formula, method, remark, result
MgGeP2(110) on InSb(100), r²SCAN+rVV10, -, work of separation 0.904 J/m²; shortest distance across 2.49 Å; interface dipole 0.234 eV
rhombohedral InSe(0001) on GdTaO4(010), r²SCAN+rVV10, -, work of separation 0.328 J/m²; shortest distance across 3.00 Å; interface dipole -0.297 eV
"hexagonal CdS(10-10) on CaMg2N2(0001), lattice match 2", r²SCAN+rVV10, -, work of separation 0.749 J/m²; shortest distance across 2.29 Å; interface dipole 2.03 eV
Ge(100) on BaZrO3(100), r²SCAN+rVV10, -, work of separation 1.62 J/m²; shortest distance across 1.96 Å; interface dipole 3.51 eV
"La2O2Te(101) on GaAs(111)B, lattice match 2", r²SCAN+rVV10, -, work of separation 1.21 J/m²; shortest distance across 1.90 Å; interface dipole -3.23 eV
P42/nmc HfO2(100) on Imma Zn2SnO4(100) [spinel (110)], r²SCAN+rVV10, -, work of separation 2.30 J/m²; shortest distance across 1.94 Å; interface dipole -1.44 eV
Au(100) on KO(010), r²SCAN+rVV10, this method failed a lab check: work of separation, work of separation 0.601 J/m²
TbZn(100) on Cu2CdSnS4(001), r²SCAN+rVV10, this method failed a lab check: work of separation, work of separation 3.46 J/m²
HgI2(001) on Er2O2Se(0001), r²SCAN+rVV10, -, work of separation 0.259 J/m²; shortest distance across 3.29 Å; interface dipole -0.114 eV
P63/mmc Mg(0001) on F-43m ZnS(110), r²SCAN+rVV10, this method failed a lab check: work of separation, work of separation 0.718 J/m²
ZrB2(11-20) on Gd2Sn2O7(110), r²SCAN+rVV10, this method failed a lab check: work of separation, work of separation 1.89 J/m²
R-3m Ba3V2O8(0001) on Cm ScAl3N4(010) [wurtzite (11-20)], r²SCAN+rVV10, -, work of separation 0.910 J/m²; shortest distance across 1.88 Å; interface dipole -2.28 eV
Fm-3m YSe(100) on Fd-3m HfW2(100), r²SCAN+rVV10, -, work of separation 2.36 J/m²; shortest distance across 2.65 Å; contact potential -1.59 eV
"Pa-3 RuTe2(111) on P63/mmc BaAgP(0001), fit 2", r²SCAN+rVV10, -, work of separation 1.16 J/m²; shortest distance across 3.30 Å; interface dipole 3.13 eV
KTaO3(100) on Cu2ZnSnS4(100), r²SCAN+rVV10, -, work of separation 0.386 J/m²; shortest distance across 1.67 Å; interface dipole -3.45 eV
MgGeP2(001) on BaZrO3(100), r²SCAN+rVV10, -, work of separation 1.24 J/m²; shortest distance across 1.72 Å; interface dipole 2.99 eV
Ru(0001) on Cu6Sn5(100), r²SCAN+rVV10, -, work of separation 3.23 J/m²; shortest distance across 2.49 Å; contact potential 0.495 eV
P63/mmc PtSn(10-10) on I-42d AgGaS2(101), r²SCAN+rVV10, this method failed a lab check: work of separation, work of separation 1.10 J/m²
Pt2Si(101) on HfSiS(001), r²SCAN+rVV10, -, work of separation 0.988 J/m²; shortest distance across 2.35 Å; contact potential 0.274 eV
Ca4Bi2O(001) on ZrSe2(0001), r²SCAN+rVV10, -, work of separation 0.584 J/m²; shortest distance across 2.98 Å; interface dipole -1.17 eV
CsCuO(110) on orthorhombic BiVO4(001), r²SCAN+rVV10, -, work of separation 0.455 J/m²; shortest distance across 3.12 Å; interface dipole -2.86 eV
"Ta5Ge3(211) on Cu(100), lattice match 2", r²SCAN+rVV10, -, work of separation 3.42 J/m²; shortest distance across 2.34 Å; contact potential -0.131 eV
MgAu(110) on IrF3(10-11), r²SCAN+rVV10, this method failed a lab check: work of separation, work of separation 3.00 J/m²
"Fm-3m Al(110) on Fm-3m K2SiF6(110), fit 2", r²SCAN+rVV10, this method failed a lab check: work of separation, work of separation 0.271 J/m²